Calculated properties

Calculations on a C atom (bonded to 3 H and C; one of 6 alike) of intact adsorbed SiH2(NHtBu)2 on bare NiSi(010), in the setting Pnma, whose b is the shortest axis (coverage 0.44 per nm²) with PBEsol ΔSCF on r2SCAN+rVV10 geometries (remark: not checked against measurements; the thin slab distorts; the surface is metastable, as it has a lower form; the hole is probably overscreened in this small cell) yield a core-level C 1s binding-energy shift (relative to C bonded to 3 H and C in gaseous SiH2(NHtBu)2, after adding the adsorbate-free surface's work function) of 0.10 eV.
Calculations on a complex of a Mg atom occupying a Zn lattice site and a Cu atom occupying a Zn lattice site in wurtzite ZnO in P6$_3$mc (charge +1, spin 1, about C1 symmetry, nucleus: Zn with 4 O at 1.95 to 2.04 Å, 3.31 Å from the atom with the most spin) with PBEsol on HSE06 geometries (remark: the isotropic part lacks core polarization) yield an isotropic hyperfine coupling constant of ⁶⁷Zn of -3.22 MHz and a b(⁶⁷Zn) (hyperfine convention A∥ = a + 2b) of -0.53 MHz.
Calculations on Mg in place of one Si atom 0.4 Å below the Si-terminated ZrSi2(021) surface (axes c < a < b) with r2SCAN+rVV10 on rescaled rev-vdW-DF2 geometries (remark: the same calculation in rev-vdW-DF2 missed its lab check on pure metals) yield an E$_f$(Mg_Si) with respect to solid Mg and Si of 0.51 eV and an E$_{segr}$ from a like site at 5.3 Å depth to this site (negative if exothermic) of -0.78 eV.
Calculations on SiOC(CH$_3$)(CHC(CH$_3$)(O))(a) fragmentation to acac(a) + Si(a) on (111)-oriented platinum (acac: acetylacetonate) with optB88-vdW//rev-vdW-DF2 (remark: not checked against measurements) yield a ΔE of reaction with adsorbates at infinite separation of 0.70 eV.
With LAK on r2SCAN geometries, we obtain for a Ga atom (bonded to 4 O; 2.69 Å from the defect) at an O vacancy holding two H (charge +2; as one H on metal and a hydroxyl; the missing O was bonded to 3 Ga and 1 Zn; nearest metals Ga at 1.8 Å, Ga at 2.0 Å, Ga at 2.4 Å, Zn at 2.7 Å and Ga at 3.5 Å) in In-Ga-Zn oxide (amorphous, 1:4:1 metal atomic ratio) (remark: such values missed their lab check; a learned potential made the glass) a C_Q(⁷¹Ga) of 8.9 MHz.
With r2SCAN+rVV10, we obtain for the reaction O-AlMe(OiPr)* + O3 → O-Al(OiPr)(CH2-OOOH)* (oxidant's insertion; following O-H* + AlMe2(OiPr) → O-AlMe(OiPr)* + CH4; the grafted Al is bonded to one O and one OH of the surface) on hydroxyl-covered α-Al$_2$O$_3$(0001) surface bearing 15.3 bridging OH groups nm⁻² (cell cross-section 1.37 nm² parallel to the surface) (remark: not checked against measurements; other bonds change too) a reaction energy ΔE, separated reactants → product of -5.02 eV.
Calculations on one impact of a neutral 25 eV N atom on bare Si(100), with buckled dimers (p(2×2)) (incident along the normal, on a line that passes 1.79 Å from Si at the top and 0.84 Å from Si 1.4 Å below the top, slab at 0 K, depths below the host's highest atom, negative above it) with r2SCAN molecular dynamics (remark: one trajectory, not a mean) yield a projectile depth d(t = 0.5 fs) of -2.96 Å, a projectile depth d(t = 3.9 fs) of -2.33 Å, a projectile depth d(t = 7.3 fs) of -1.70 Å, a projectile depth d(t = 10.6 fs) of -1.07 Å, a projectile depth d(t = 13.9 fs) of -0.44 Å and a projectile depth d(t = 17.1 fs) of 0.19 Å.
Calculations on an H atom (neighbours Zn at 1.60 Å (which has 3 O), Zn at 1.69 Å (4 O); nearest O at 2.73 and 2.84 Å) at interstitial H (charge -1; as H on metal; nearest metals Zn at 1.6 Å, Zn at 1.7 Å, Zn at 3.2 Å, Zn at 3.2 Å and Zn at 3.2 Å) in amorphous In-Zn-O with In:Zn = 1:2 with r2SCAN (remark: such values missed their lab check, which had only other elements; a learned potential made the glass; usually not the lowest form at this charge; the sign means little, as η is near 1) yield a ²H C_Q of 0.051 MHz and an EFG asymmetry parameter η of 0.92.
Calculations on the reaction (CH3)2NNH2* → N(CH3)2* + NH2* on Ir(111) precovered with 2.5 Me-amd per nm² (1.61 nm² cell, Me-amd: N,N'-dimethylacetamidinate) with harmonic transition-state theory on rev-vdW-DF2 (remark: this method missed its lab check on clean surfaces' barriers; may be too fast, as any rise to the separated fragments isn't counted) yield a log10 k$_f$(200 °C) in s⁻¹ of 11.0, a log10 k$_f$(300 °C) in s⁻¹ of 11.3 and a log10 k$_f$(400 °C) in s⁻¹ of 11.5.
With HSE06, we obtain for a complex of a Si vacancy defect and a S atom occupying an O lattice site in low quartz (SiO$_2$) (charge -1, spin 1/2, about C1 symmetry, nucleus: O with 1 S at 1.63 Å and 1 Si at 1.65 Å, 1.63 Å from the atom with the most spin) (remark: this charge is never the stable one) a p-orbital spin population in the atom's PAW sphere of 0.049 electrons.
With RPBE//rev-vdW-DF2, we obtain for the surface reaction Mo(CH$_2$CHCHCH$_2$)$_3$(ads) → Mo(CH$_2$CHCHCH$_2$)$_2$(ads) + CH$_2$CHCHCH$_2$(ads) on Mo(110) at an initial CH$_2$CHCHCH$_2$ coverage of 1.7 nm⁻² (1.75 nm² of surface per periodic cell) (remark: the barrier may be far too high, as the path may not begin at the reactant's lowest pose; a lower path, on which other bonds change too, may exist; any barrier to entering the layer is left out; only an estimate, as no saddle converged) an E$_{TS}$ relative to the gas-phase reactant of 1.54 eV.
Calculations on AlI$_3$(ads) → AlI$_2$(ads) + I(ads) on Al$_3$Ta(110) (Al termination, Br precoverage 7.2 nm⁻²) (1.4 nm² of surface per periodic cell) with harmonic transition-state theory on rev-vdW-DF2 (remark: this method missed its lab check on clean surfaces' barriers; the layer has a lower arrangement that the search missed; the surface itself rearranges; counts from the reactant's rearranged layer; may include a further rebuilding of the surface; any barrier to entering the layer is left out; may be too fast, as any rise to the separated fragments isn't counted) yield a log₁₀ of the reaction probability per gas-surface collision at 300 °C, without blocking by the layer of -1.7.
With r2SCAN, we obtain for an In atom (neighbours O at 2.07, 2.10, 2.13, 2.13 and 2.17 Å; nearest metal Ga at 3.10 Å; 5.12 Å from the defect) at an O vacancy holding one H (charge 0; as H on metal; the missing O was bonded to 1 In, 1 Ga and 2 Zn; nearest metals Ga at 1.8 Å, Zn at 1.9 Å, Zn at 2.2 Å, In at 2.4 Å and Zn at 3.4 Å) in amorphous InGaZnO$_4$ quenched at 270 K/ps (remark: not checked against measurements; a learned potential made the glass; it may ionize in a larger cell; this method's Ga and In couplings were 30 to 70% too small in two measured radicals; the isotropic part lacks core polarization; this form is never the stable one in HSE06) a ¹¹⁵In hyperfine tensor average (A$_{xx}$ + A$_{yy}$ + A$_{zz}$)/3 of 148 MHz, a smallest-magnitude eigenvalue of the In-115 hyperfine matrix of 146 MHz, an intermediate-magnitude principal value of the ¹¹⁵In hyperfine tensor of 147 MHz and a principal hyperfine parameter A$_{ii}$ of ¹¹⁵In (largest in magnitude) of 151 MHz.
Calculations on the reaction O-H* + AlEt3 → O-AlEt2* + C2H6 (first ligand exchange) on hydroxylated monoclinic-phase ZrO$_2$ (001), bridging OH site density 7.5 per nm² (cell cross-section 1.07 nm² parallel to the surface) with ωB97M-V//r2SCAN+rVV10 (remark: r2SCAN+rVV10 missed its lab check on barriers; the path ends above the lowest product, and the step's own rise may be far lower) yield a max(E$_j$ − E$_i$) over all states i and later states j of the reaction path, including the desorbed state of 0.48 eV.
With ωB97X-D3(BJ), we obtain for gaseous SiF2I2 an electric dipole magnitude of 1.18 D.
With RPBE//rev-vdW-DF2, we obtain for CH$_3$OH* → CH$_3$O* + H* on Rh(211) at an hfac precoverage of 1.7 nm⁻² (1.78 nm² cell, hfac: hexafluoroacetylacetonate) (remark: not checked against measurements; the layer has a lower arrangement that the search missed; the search may have missed a lower arrangement of the layer) a ΔE of reaction with adsorbates at infinite separation of -0.17 eV.
Calculations on a Pt atom occupying an Al lattice site in ordered Ga$_{0.875}$Al$_{0.125}$As in F-43m (chemically ordered alloy) with r2SCAN (remark: the spin is unsure) yield an on-site magnetic moment of Pt in the -2 charge state, integrated over the PAW sphere of 0.33 Bohr magnetons.
With PBEsol at r2SCAN's lattice, we obtain for a complex of P on the In site and a Mg atom occupying an In lattice site in ZB InP (charge 0, C1 symmetry, local vibrational mode: the 2nd highest of 12 found about its light atoms) (remark: further local modes may be missing) a harmonic frequency calculated in the 64-atom host supercell with one k-point of 366 cm⁻¹.
Calculations on Ag segregant at the N-terminated Mo(110)/TiN(111) coincidence interface (areal solute density 1/0.98 nm⁻², commensurate 14:13 surface cells, θ = 0.8°, ε(TiN) = 0.2%, -2.7%) with r2SCAN (remark: not checked against measurements; an idealized interface, with no sites tried inside the TiN; the fracture surfaces are metastable) yield a ΔE$_{seg}$ (free surface) for a solute moving from a bulk Mo substitutional site onto the TiN fracture surface, negative if bound of -1.77 eV.
With r2SCAN, we obtain for a Ta atom occupying a Ge lattice site in tetragonal GeO$_2$ (spin magnetic moments of 0 and 1 μB in charge states +1 and 0, respectively) (remark: one charge would lose its carrier to a band; this method missed its lab check) a (+1/0) CTL above the VBM of 2.79 eV and a (+1/0) CTL below the CBM of -0.29 eV.
With r2SCAN, we obtain for the K interstitial in B$_4$C in Cm a shortest K–C bond length, q = +1 of 2.22 Å and a shortest K–C bond length, q = 0 of 2.21 Å.
Calculations on (001)-oriented polar orthorhombic Hf$_{0.5}$Zr$_{0.5}$O$_2$ (space group Pca2_1) between short-circuited (110)-oriented tungsten electrodes (8 cation planes thick, ordered alloy, bcc W strained to fit the film, abrupt single-domain model, polarization counted from cubic fluorite, with Mo in place of all the outermost cations and 1 O added for each outermost cation at its top interface, polarized away from the top interface, planes counted from the interface that the polarization points away from) with r2SCAN+rVV10 (remark: not checked against measurements) yield an out-of-plane polar cation–anion displacement in cation layer 7 of 0.29 Å.
With harmonic transition-state theory on r2SCAN+rVV10//rev-vdW-DF2, we obtain for the reaction RhCl(CO)2* → RhCl(CO)* + CO* on Si-terminated MnP-type RhSi(011) (axes b < a < c) precovered with 20.2 Rh per nm² (1.58 nm² of surface per periodic cell) (remark: the same calculation in rev-vdW-DF2 missed its lab check on clean surfaces' barriers; the surface itself rearranges; an adsorbed state may be short-lived; it may split as it lands; may be too fast, as any rise to the separated fragments isn't counted) a log10 k$_f$(200 °C) in s⁻¹ of 10.9, a log10 k$_f$(300 °C) in s⁻¹ of 11.2 and a log10 k$_f$(400 °C) in s⁻¹ of 11.4.
Calculations on the Pt interstitial in cubic BAs with DD-RSH-CAM (remark: a lower state may be missing; a further charge may be stable; this method missed its lab check) yield a q$_{max}$ (stable charge states) of 1 e and a minimum stable charge state of 0.00 e.
With PBEsol (partly with r2SCAN force constants) + T-matrix and Boltzmann transport, we obtain for interstitial Fe in MgO in Fm-3m (charge +3, 5 unpaired electrons, no free-carrier scattering, 1e20 defects/cm³) (remark: the same calculation in r2SCAN missed its lab check on dopants that give free carriers; the defect's scattering is probably a little low; leaves out scattering by the defect's spin or reorientation) an average phonon-defect scattering rate at 2 THz of 360 ns⁻¹, an average phonon-defect scattering rate at 3 THz of 960 ns⁻¹, an average phonon-defect scattering rate at 4 THz of 360 ns⁻¹, an average phonon-defect scattering rate at 6 THz of 280 ns⁻¹, an average phonon-defect scattering rate at 8 THz of 270 ns⁻¹ and an average phonon-defect scattering rate at 12 THz of 360 ns⁻¹.
Calculations on a single Mn atom adsorbed on Cu(110) at a biaxial strain of −1.5% with r2SCAN+rVV10 yield a shortest distance to an Cu atom at the most stable adsorption site of 2.52 Å, an elevation above the unadsorbed surface's outermost atom at the energetically lowest site of 1.33 Å, a Bader charge q in the most favorable site of 0.57 e and an abs(m$_s$) of the adatom from Hirshfeld partitioning, lowest-energy adsorption site of 4.72 Bohr magnetons.
With r2SCAN+rVV10, we obtain for the reaction H2 → H* + H* (dissociative adsorption) on bare GaAs(110) (1.35 nm² cell) a ZPE(TS) − ZPE(adsorbed state) of -0.02 eV, a ΔZPE of the transition state relative to the separated reactants of 0.04 eV, a zero-point correction to E$_{ads}$ before reaction of 0.06 eV and a ZPE correction to the reaction energy, separated reactants → product of 0.10 eV.
With transition-state theory on PBEsol, we obtain for a lone Cu adatom on the In-alloyed Al(111) surface, with In in 25% of top-layer sites (remark: not checked against measurements; the adatom is metastable, as it's lower once it enters or rearranges the surface; the added element's arrangement is assumed; the prefactor is assumed, and may be tenfold off) an exchange frequency per pathway with a surface atom at 25 °C of 3.7e+06 s⁻¹, an exchange frequency per pathway with a surface atom at 100 °C of 8.3e+07 s⁻¹, an exchange frequency per pathway with a surface atom at 250 °C of 3.1e+09 s⁻¹ and an exchange frequency per pathway with a surface atom at 400 °C of 2.5e+10 s⁻¹.
With r2SCAN, we obtain for a complex of an Y atom occupying a Hf lattice site and a Lu atom occupying a Hf lattice site in monoclinic HfO$_2$ in P2$_1$/c (q = 0) a Bader effective charge of an individual O atom at a distance of 5.7 Å from the defect center of -1.31 e.
Calculations on an O atom (bonded to 3 In at 2.11 to 2.15 Å) in In-Ga-Zn oxide (amorphous, 3:2:1 metal atomic ratio) (defect-free quenched configuration #3) with HSE06 on r2SCAN geometries (remark: such values missed their lab check; a learned potential made the glass) yield a ¹⁷O quadrupolar coupling constant C_Q of 5.45 MHz.
With RPBE//rev-vdW-DF2, we obtain for cyclo[CH$_2$CH$_2$CHCHCH$_2$CHCHCH] adsorbate on the Al/Cu-terminated (101) surface of the θ phase of CuAl$_2$ (remark: the same calculation in rev-vdW-DF2 missed its lab check) an energy of formation from CH$_4$(g) and H$_2$(g) of 9.99 eV.
Calculations on a Zn atom (bonded to 3 O and 1 H; to 4 O without the defect; 1.94 Å from the defect) at an O vacancy holding one H (charge +1; as H on metal; the missing O was bonded to 1 Ga and 2 Zn; nearest metals Ga at 1.8 Å, Zn at 1.9 Å, Zn at 2.4 Å, Zn at 3.3 Å and Zn at 3.4 Å) in amorphous Ga-Zn-O with Ga:Zn = 1:2 with r2SCAN (remark: such values missed their lab check; a learned potential made the glass) yield a nuclear quadrupole coupling constant C_Q of ⁶⁷Zn of -26.6 MHz and an EFG asymmetry parameter η of 0.72.